{"formula": "Ba2IrO4 (barium iridium oxide)", "sg": "No. 139", "case": "+1.6% equibiaxial strain in (100)", "xc": "r2SCAN+SOC", "density of states within about 0.2 eV of the Fermi level [states/eV per atom]": 0.420}
{"formula": "intermetallic InNi4Ga3", "sg": "No. 166", "xc": "r2SCAN+rVV10", "density of states within about 0.2 eV of the Fermi level [states/eV per atom]": 0.431}
{"formula": "intermetallic Ti2Nb3Ru5", "sg": "No. 123", "case": "shear strain of +1.5% between the [001] and [110] directions", "xc": "PBEsol", "density of states within about 0.2 eV of the Fermi level [states/eV per atom]": 0.913, "energy relative to the unstrained cell [meV/atom]": 0.845, "shear stress [GPa]": 1.247}
{"formula": "intermetallic V2NbGa2", "sg": "No. 127", "xc": "HSE06", "density of states within about 0.2 eV of the Fermi level [states/eV per atom]": 0.351}
{"formula": "Ir8Ni", "sg": "I4/mmm", "case": "+2% biaxial strain in the (110) plane, other dimensions held", "xc": "PBEsol", "density of states within about 0.2 eV of the Fermi level [states/eV per atom]": 1.165, "energy relative to the unstrained cell [meV/atom]": 26.89, "mean in-plane stress, positive in tension [GPa]": 14.90}
{"formula": "intermetallic PdCu4", "sg": "No. 12", "xc": "r2SCAN", "density of states within about 0.2 eV of the Fermi level [states/eV per atom]": 0.306}
{"formula": "WGe2 (tungsten germanide)", "sg": "No. 139", "xc": "r2SCAN", "density of states within about 0.2 eV of the Fermi level [states/eV per atom]": 0.210, "mean Fermi velocity [10⁵ m/s]": 4.675, "energy relative to the P6222 structure [meV/atom]": -94.94}
{"formula": "Mn4N (manganese nitride)", "sg": "No. 221", "case": "-1.6% uniaxial strain parallel to [111]", "xc": "LDA", "density of states within about 0.2 eV of the Fermi level [states/eV per atom]": 0.915, "spin polarisation near the Fermi level [%]": 53.88, "largest spin moment on one atom [μB]": 2.581, "energy relative to the unstrained cell [meV/atom]": 3.216, "uniaxial stress, positive in tension [GPa]": -6.733, "experiment": "unstrained Mn4N (perovskite type, Pm-3m): ordered moment = 0.9 μB (for Mn, Mn(f) site, antiparallel to Mn(e))"}
{"formula": "HfV2Se6", "sg": "C2/m", "xc": "PBEsol+SOC", "density of states within about 0.2 eV of the Fermi level [states/eV per atom]": 0.480, "largest spin moment on one atom [μB]": 1.117, "largest orbital moment on one atom, in size [μB]": 0.011}
{"formula": "intermetallic Ba2Cu4Zn3Ga", "sg": "No. 115", "xc": "mBEEF", "density of states within about 0.2 eV of the Fermi level [states/eV per atom]": 0.435}
{"formula": "Ni3Au2CuSn2", "sg": "Pm", "xc": "HSEsol", "density of states within about 0.2 eV of the Fermi level [states/eV per atom]": 0.340}
{"formula": "intermetallic PdRu6", "sg": "No. 166", "xc": "SG4", "density of states within about 0.2 eV of the Fermi level [states/eV per atom]": 1.109}
{"formula": "Pu4SeS3", "sg": "Pm-3m", "xc": "r2SCAN", "density of states within about 0.2 eV of the Fermi level [states/eV per atom]": 3.087, "spin polarisation near the Fermi level [%]": 91.53, "largest spin moment on one atom [μB]": 5.536}
{"formula": "Sr2PdLiAs2", "sg": "P-6m2", "case": "+1% uniaxial strain along [010], other dimensions held", "xc": "r2SCAN", "density of states within about 0.2 eV of the Fermi level [states/eV per atom]": 0.482, "energy relative to the unstrained cell [meV/atom]": 0.840, "uniaxial stress, positive in tension [GPa]": 1.226}
{"formula": "YRuH6 (yttrium ruthenium hydride)", "sg": "No. 12", "xc": "r2SCAN", "density of states within about 0.2 eV of the Fermi level [states/eV per atom]": 0.286}
{"formula": "Ta6CuP2 (tantalum copper phosphide)", "sg": "No. 189", "xc": "WC", "density of states within about 0.2 eV of the Fermi level [states/eV per atom]": 0.714}
{"formula": "intermetallic GdCu2", "sg": "No. 74", "xc": "vdW-DF2", "density of states within about 0.2 eV of the Fermi level [states/eV per atom]": 0.792, "spin polarisation near the Fermi level [%]": -23.16, "largest spin moment on one atom [μB]": 6.781}
{"formula": "intermetallic AuIn", "sg": "No. 62", "case": "ε = +3.6% along [100], all other strain components zero", "xc": "r2SCAN", "density of states within about 0.2 eV of the Fermi level [states/eV per atom]": 0.309, "uniaxial stress, positive in tension [GPa]": 3.130}
{"formula": "Fe6ZnGe (iron zinc germanide)", "sg": "No. 123", "xc": "HSE06", "remark": "doubtful: it relaxed to a cell whose proportions differ from the given one's by over 8%", "density of states within about 0.2 eV of the Fermi level [states/eV per atom]": 0.380, "spin polarisation near the Fermi level [%]": -34.76, "largest spin moment on one atom [μB]": 3.090}
{"formula": "intermetallic Hf2NbAl", "sg": "No. 63", "case": "-1% uniaxial strain parallel to [001]", "xc": "r2SCAN+SOC", "density of states within about 0.2 eV of the Fermi level [states/eV per atom]": 0.767}
{"formula": "CuHf2Sb3", "sg": "P-4m2", "xc": "HSE12+SOC", "remark": "doubtful: the k-mesh, or the interpolation on it, may be too coarse", "density of states within about 0.2 eV of the Fermi level [states/eV per atom]": 0.327}
{"formula": "intermetallic Pt5Zn3", "sg": "No. 65", "xc": "PBEsol", "density of states within about 0.2 eV of the Fermi level [states/eV per atom]": 0.544}
{"formula": "cubic perovskite BaRuO3", "case": "at a pressure of 12 GPa", "xc": "r2SCAN+rVV10", "density of states within about 0.2 eV of the Fermi level [states/eV per atom]": 0.251, "spin polarisation near the Fermi level [%]": -46.39, "largest spin moment on one atom [μB]": 1.542}
{"formula": "intermetallic Zr2IrRu3", "sg": "No. 166", "case": "at the lattice parameters of Zr2IrCo3", "xc": "r2SCAN", "density of states within about 0.2 eV of the Fermi level [states/eV per atom]": 0.909}
{"formula": "intermetallic GdAu2Li", "sg": "No. 225", "xc": "HSE06", "density of states within about 0.2 eV of the Fermi level [states/eV per atom]": 0.515, "spin polarisation near the Fermi level [%]": 11.39, "elastic constant C11 [GPa]": 83.98, "elastic constant C12 [GPa]": 62.61, "elastic constant C44 [GPa]": -10.66, "largest spin moment on one atom [μB]": 7.177}
{"formula": "intermetallic SrAg2Sn2", "sg": "No. 59", "xc": "r2SCAN+SOC", "remark": "doubtful", "density of states within about 0.2 eV of the Fermi level [states/eV per atom]": 0.473}
{"formula": "intermetallic Co4Ni3Ag", "sg": "No. 10", "xc": "OFR2", "density of states within about 0.2 eV of the Fermi level [states/eV per atom]": 0.972, "spin polarisation near the Fermi level [%]": -69.66, "largest spin moment on one atom [μB]": 1.787}
{"formula": "GeSi7", "sg": "No. 166", "xc": "PBEsol", "density of states within about 0.2 eV of the Fermi level [states/eV per atom]": 0.444}
{"formula": "Cu2HgGeSeTe3", "sg": "Cm", "case": "+2.4% biaxial strain in the (001) plane, other dimensions held", "xc": "r2SCAN", "density of states within about 0.2 eV of the Fermi level [states/eV per atom]": 0.068, "energy relative to the unstrained cell [meV/atom]": 10.22, "mean in-plane stress, positive in tension [GPa]": 2.491}
{"formula": "CoNiSe3", "sg": "R-3", "xc": "r2SCAN", "density of states within about 0.2 eV of the Fermi level [states/eV per atom]": 0.732}
{"formula": "intermetallic WCo6", "sg": "No. 139", "xc": "r2SCAN", "remark": "doubtful", "density of states within about 0.2 eV of the Fermi level [states/eV per atom]": 0.704}
{"formula": "CaAg6Sn2", "sg": "P4/mmm", "xc": "HSEsol+SOC", "density of states within about 0.2 eV of the Fermi level [states/eV per atom]": 0.211}